MnCu2Cs3Cl8 in P21/m
functional: r²SCAN+U+rVV10
site moments (Mn): 4.40 μB

OsRb3Cl8 in P63mc
functional: r²SCAN+rVV10
mean Bader charge (Rb): 0.87 e
mean Bader charge (Os): 1.71 e
mean Bader charge (Cl): -0.54 e

Cu3Pt3Mn2 in Pmmm
functional: r²SCAN
plasma frequency: 4.31 eV
rms Fermi velocity: 6.40 ×10⁵ m/s
resistivity times mean free path: 17.7 ×10⁻¹⁶ Ω m²
lowest plasma frequency: 3.22 eV
highest plasma frequency: 4.98 eV
resistivity times mean free path along best axis: 13.8 ×10⁻¹⁶ Ω m²

RhBa3TlO6 in R-3c
functional: r²SCAN
distance to the next valence band: 0.00 eV

CaPuGe2O7 in C2
functional: r²SCAN
nearest neighbours (Ge–O): 1.75 Å
nearest neighbours (Pu–O): 2.22 Å
nearest neighbours (Ca–O): 2.32 Å

C10H15CaNO9P2 in P-1
functional: r²SCAN+rVV10
elastic constant (C45): -2.5 GPa
elastic constant (C46): 3.0 GPa
elastic constant (C56): -2.9 GPa

CaCu4Zn in F-43m
functional: r²SCAN
volume: 15 Å³ per atom

Au3CuY3 in Imm2
functional: r²SCAN
states at Fermi level with spin-orbit coupling: 0.58 per eV per atom

YSc3B4O12 in R32
functional: r²SCAN
volume: 11 Å³ per atom

Mn20Si12C in P2/m
functional: r²SCAN
energy of formation: -0.4 eV per atom

PtSrBa in P3m1
functional: r²SCAN+rVV10
wavelength (dip in reflectance): 460 nm
reflectance (dip in reflectance): 21 %

Sr4CoO6 in R-3c
functional: r²SCAN+U
bulk over shear modulus: 1.73
longitudinal sound speed: 5.80 km/s
transverse sound speed: 3.31 km/s
mean sound speed: 3.68 km/s
Debye temperature: 452 K
minimum lattice thermal conductivity: 1.2 W/(m K)

NbTaAg2O6 in P4/mmm
functional: r²SCAN + SOC
r2SCAN gap with the coupling: 1.85 eV

VNi12In3 in P4/mmm
functional: r²SCAN
states at the Fermi level per eV per atom of its element (V 3d): 0.39
states at the Fermi level per eV per atom of its element (Ni 3d): 0.65
states at the Fermi level per eV per atom of its element (In 5s): 0.078
states at the Fermi level per eV per atom of its element (In 5p): 0.13

LaRaF5 in C2/c
functional: r²SCAN
mean electron mass: 45.00 electron masses

BaNaP in P-62m
functional: r²SCAN+rVV10 shifted to the HSE06 gap
refractive index at 589 nm (across c): 3.29
refractive index at 589 nm (along c): 3.18

yttrium sulphate in C2/c
functional: r²SCAN
gap slope with pressure: 69.0 meV/GPa
calculated gap slope with log volume: -4.55 eV
calculated least direct gap slope with log volume: -3.98 eV
hydrostatic bulk modulus: 65.9 GPa

RuK2Cl2F4 in C2/m
functional: r²SCAN
mean Bader charge (K): 0.90 e
mean Bader charge (Ru): 1.97 e
mean Bader charge (Cl): -0.56 e
mean Bader charge (F): -0.66 e

Al2Ni5 in Cccm
functional: r²SCAN
permittivity at 633 nm (ε1): -9.8
permittivity at 633 nm (ε2): 20

Hf2Nb3Ge4 in P21/c
functional: r²SCAN
electrons per atom (filled shells, Ge 4p): 2.9
band centre from the Fermi level (filled shells, Ge 4p): -3.97 eV

MoLi2Br6 in R-3
functional: r²SCAN+U+rVV10
volume: 25 Å³ per atom

Ta2Cr2CoNi in Amm2
functional: r²SCAN
electrons per atom (filled shells, Ni 3d): 8.7
band centre from the Fermi level (filled shells, Ni 3d): -2.53 eV

Ra2CuWO6 in I4/mmm
functional: r²SCAN
distance to the next valence band of its spin: 0.00 eV

V2O5H3 in Cm
functional: r²SCAN+U+rVV10
mean electron mass: 7.50 electron masses